Calculated properties

Within rev-vdW-DF2 with HSE06 band edges, a substitutional B impurity at the Zr site (B_Zr) in ordered Hf0.5Zr0.5O2 (P21) (atomically ordered alloy, each species in equilibrium with its pure elemental phase) (remark: not checked against measurements) is found to have a formation energy with Fermi level in mid gap of 5.25 eV and a most stable charge with Fermi level in mid gap of -1 e.
Within r2SCAN+rVV10 with HSE06 band edges, a substitutional Ge impurity at the Te site (Ge_Te) in rhombohedral diantimony tritelluride (Wyckoff 6c, CN = 3 (Sb), d_avg = 3.00 Å, μ_i = μ_i(elemental phase)) (remark: an unsure finite-size correction; not checked against measurements) is found to have a formation energy with Fermi level in mid gap of 0.91 eV and a most stable charge with Fermi level in mid gap of -2 e.
H on N's site in GaAl7N8 (Cm) (an ordered alloy, on the 4b site with 3 Al + 1 Ga neighbours at a mean 1.90 Å, with the pure elements as reservoirs) was studied in HSE06 (remark: not checked against measurements), where its formation energy with Fermi level in mid gap equals 4.79 eV, its most stable charge with Fermi level in mid gap equals 2 e, its formation energy with Fermi level at valence band top (charge +2) equals -0.44 eV, its formation energy with Fermi level at valence band top (charge 0) equals 5.39 eV, its formation energy with Fermi level at valence band top (charge -1) equals 9.87 eV and its formation energy with Fermi level at valence band top (charge -2) equals 14.90 eV.
Within rev-vdW-DF2 with HSE06 band edges, interstitial F in alpha-GeTe (R3m) (with the pure elements as reservoirs) (remark: a lower state may be missing; not checked against measurements) is found to have a formation energy with Fermi level in mid gap of -2.09 eV and a most stable charge with Fermi level in mid gap of -1 e.
Within rev-vdW-DF2 with HSE06 band edges, a substitutional H impurity at the O site (H_O) in ferroelectric lithium metaniobate (atoms exchanged with reservoirs of the pure elements) (remark: not checked against measurements) is found to have a formation energy with Fermi level in mid gap of 2.21 eV and a most stable charge with Fermi level in mid gap of 3 e.
An interstitial N atom (N_i) in zinc-blende aluminium arsenide (atoms exchanged with reservoirs of the pure elements) was studied in HSE06 (remark: a lower state may be missing; not checked against measurements), where its formation energy with Fermi level in mid gap equals 2.12 eV, its most stable charge with Fermi level in mid gap equals 0.00 e, its formation energy with Fermi level at valence band top (charge +1) equals 1.86 eV, its formation energy with Fermi level at valence band top (charge 0) equals 2.12 eV, its formation energy with Fermi level at valence band top (charge -1) equals 3.33 eV and its formation energy with Fermi level at valence band top (charge -3) equals 6.74 eV.
A substitutional As impurity at the O site (As_O) in low quartz (silicon(IV) oxide) (atoms exchanged with reservoirs of the pure elements) was studied in HSE06 (remark: not checked against measurements), where its formation energy with Fermi level in mid gap equals 7.17 eV, its most stable charge with Fermi level in mid gap equals 0.00 e, its formation energy with Fermi level at valence band top (charge +4) equals 0.67 eV, its formation energy with Fermi level at valence band top (charge +3) equals 1.18 eV, its formation energy with Fermi level at valence band top (charge +2) equals 2.42 eV and its formation energy with Fermi level at valence band top (charge +1) equals 4.62 eV.
A substitutional P impurity at the Ga site (P_Ga) in corundum-type gallium sesquioxide (atoms exchanged with reservoirs of the pure elements) was studied in HSE06 (remark: not checked against measurements), where its formation energy with Fermi level in mid gap equals -0.29 eV, its most stable charge with Fermi level in mid gap equals 2 e and its formation energy with Fermi level at valence band top (charge +2) equals -4.93 eV.
Within HSE06, a substitutional W impurity at the Zr site (W_Zr) in ZrO2 (zirconium(IV) oxide) (Pca21) (atoms exchanged with reservoirs of the pure elements) (remark: a hybrid suits this metal reservoir poorly; not checked against measurements) is found to have a formation energy with Fermi level in mid gap of 5.07 eV, a most stable charge with Fermi level in mid gap of 2 e, a formation energy with Fermi level at valence band top (charge +2) of -0.45 eV, a formation energy with Fermi level at valence band top (charge +1) of 2.67 eV, a formation energy with Fermi level at valence band top (charge 0) of 6.14 eV and a formation energy with Fermi level at valence band top (charge -1) of 10.81 eV.
Within rev-vdW-DF2 with HSE06 band edges, Pd on La's site in hexagonal La2O3 (P-3m1) (with the pure elements as reservoirs) (remark: not checked against measurements) is found to have a formation energy with Fermi level in mid gap of 7.65 eV and a most stable charge with Fermi level in mid gap of -1 e.
Within rev-vdW-DF2 with HSE06 band edges, an interstitial Ta atom (Ta_i) in anatase (titanium(IV) oxide) (atoms exchanged with reservoirs of the pure elements) (remark: a lower state may be missing; an unsure finite-size correction; not checked against measurements) is found to have a formation energy with Fermi level in mid gap of -6.59 eV and a most stable charge with Fermi level in mid gap of 5 e.
An interstitial C atom (C_i) in hafnon (hafnium(IV) silicate) (atoms exchanged with reservoirs of the pure elements) was studied in HSE06 (remark: a lower state may be missing; not checked against measurements), where its formation energy with Fermi level in mid gap equals 7.06 eV, its most stable charge with Fermi level in mid gap equals 0.00 e, its formation energy with Fermi level at valence band top (charge +4) equals -6.23 eV, its formation energy with Fermi level at valence band top (charge +2) equals 0.03 eV, its formation energy with Fermi level at valence band top (charge 0) equals 7.06 eV and its formation energy with Fermi level at valence band top (charge -1) equals 11.27 eV.